{"formula": "BaSnNb₂O₆", "sg": "P4/mmm, no. 123", "xc": "GGA-PBEsol", "formation energy [eV/atom]": -2.5}
{"formula": "TaC (tantalum(IV) carbide)", "sg": "P-62m, no. 189", "experiment": "TaC (rock-salt, Fm-3m): formation enthalpy = -144.8 kJ/mol (298 K)", "xc": "r²SCAN", "formation energy [eV/atom]": -0.2}
{"formula": "Ba₂ZrTiO₆", "sg": "P4mm, no. 99", "xc": "GGA-PBEsol", "formation energy [eV/atom]": -3.3}
{"formula": "TiTa4Ru5", "sg": "P4/mmm", "xc": "r²SCAN", "formation energy [eV/atom]": -0.4}